tetragonal As$_{2}$CdSn in P$\bar{4}$m2 | DFT (PBEsol) | incompressibility 55 GPa
GeSnC2 in R3m | DFT (PBE) | average volume per atom 14.8 A^3/atom
cubic H$_{2}$La in Fm$\bar{3}$m, on the lattice of LuH2 | DFT (r2SCAN) | density of electronic states g(E) within roughly 0.2 eV on either side of the Fermi level 0.215 states/eV per atom | average electron speed at the Fermi level 7.301 10⁵ m/s | elastic stiffness coefficient c$_{11}$ 165.2 GPa | elastic stiffness coefficient c$_{12}$ 196.5 GPa | elastic stiffness coefficient c$_{44}$ 12.45 GPa
monoclinic O$_{8}$TaTiV$_{2}$ in Pm | MACE-MPA-0 (machine-learned potential) | average volume per atom 11.1 A^3/atom
monoclinic Al$_{2}$In$_{4}$P$_{3}$Sb$_{3}$ in Cm, +2.4% uniaxial strain along [100] | DFT (r2SCAN) | average volume per atom 28.4 A^3/atom
HfZr4O10 in R-3m, at 3 GPa | DFT (PBE) | harmonic average of the effective mass of holes over crystal directions 0.720 m_e
orthorhombic O$_{4}$SiSn in Cmmm | DFT (PBEsol) | density ρ 5.877 g/cm³ | nearest-neighbor distance averaged over all atoms 1.838 Å | unit cell dimension a 6.271 Å | lattice constant b 6.433 Å | cell parameter along the c axis 2.953 Å | ⟨d$_{NN}$⟩ (Sn site, 6-fold coordination) 2.038 Å
purple plague (Al$_{2}$Au) | MACE-MPA-0 (machine-learned potential) | incompressibility 107 GPa
tetragonal CoNiSiSn in P4mm, -1.5% biaxial strain in the (001) plane | PBEsol+SOC | calculated E$_{g}$ 0.00 eV
LuTaO4 in P-4m2 | DFT (LDA) | unit cell dimension a 3.504 Å | cell parameter along the c axis 5.163 Å | density ρ 11.00 g/cm³ | nearest-neighbor distance averaged over all atoms 2.061 Å [measured: LuTaO4 (phase not stated): density 9.75 g/cm³]
tetragonal Ba$_{4}$Hf$_{2}$O$_{12}$TiZr in I4mm, -1.5% uniaxial strain along [100] | hybrid DFT (HSE06) | calculated E$_{g}$ (direct) 4.253 eV
Nb2W3 in I4/mmm | PET-MAD-S 1.6 (machine-learned potential) | G$_{Hill}$ 77.91 GPa | VRH Young's modulus 203.9 GPa | elastic stiffness coefficient c$_{11}$ 300.3 GPa | elastic stiffness coefficient c$_{12}$ 119.1 GPa | elastic stiffness coefficient c$_{13}$ 121.6 GPa | elastic stiffness coefficient c$_{33}$ 274.4 GPa
orthorhombic F$_{2}$GeN$_{2}$Si in Cmmm, at 1.5 GPa | DFT (LDA) | calculated E$_{g}$ 1.25 eV
GeSe, nanosheet, +1.5% uniaxial strain along a shortest lattice vector | DFT (LDA) | E$_{vac}$ − E$_{CBM}$ 3.64 eV
Ta2Mo2S7Se in P3m1, +1.5% biaxial strain in the (0001) plane, other dimensions held | PBE+D3(BJ) | nearest-neighbor distance averaged over all atoms 2.456 Å | minimum first-shell distance around Se 2.539 Å | maximum first-shell Se–neighbour separation r$_{max}$ 2.539 Å
S$_{2}$Sb$_{2}$SnTe$_{2}$, nanosheet, +2% biaxial strain in its plane | DFT (PBE) | nearest-neighbor distance averaged over all atoms 2.912 Å | geometric thickness (center to center of the outermost atoms) 10.11 Å | minimum first-shell distance around Sn 2.958 Å | maximum first-shell Sn–neighbour separation r$_{max}$ 3.258 Å
CdZn3S2Se2 in R3m | MACE-MPA-0 (machine-learned potential) | heat of formation -0.72 eV/atom
Na2TaNbO6 in Fm-3m, at 12 GPa | PET-OMat-S (machine-learned potential) | enthalpy relative to the Pmm2 phase 1.75 meV per atom
rhombohedral As$_{2}$Ga$_{4}$InP$_{3}$ in R3m, -1% biaxial strain in the (10-10) plane | MACE-MPA-0+D3(BJ) (machine-learned potential) | average volume per atom 22.1 A^3/atom
Ga2B2N3As in Pmm2, at 2 GPa | rev-vdW-DF2 | maximum first-shell N–neighbour separation r$_{max}$ 1.794 Å | volumetric change -5.695 %
trigonal CGeSiSn in P3m1, at 2 GPa | r2SCAN+rVV10 | density of electronic states g(E) within roughly 0.2 eV on either side of the Fermi level 0.167 states/eV per atom
cubic Ba$_{2}$S$_{6}$SbSc in Fm$\bar{3}$m | PW91 | density of electronic states g(E) within roughly 0.2 eV on either side of the Fermi level 0.236 states/eV per atom
rhombohedral CdPTe$_{3}$ in R$\bar{3}$, +3.6% shear strain between [1-100] and [11-20] | rev-vdW-DF2 | nearest-neighbor distance averaged over all atoms 2.538 Å | minimum first-shell distance around Te 2.477 Å | maximum first-shell Te–neighbour separation r$_{max}$ 2.494 Å
rhombohedral Al$_{2}$C$_{3}$Hf$_{5}$ in R$\bar{3}$m | DFT (PBE) (remark: doubtful) | density of electronic states g(E) within roughly 0.2 eV on either side of the Fermi level 0.244 states/eV per atom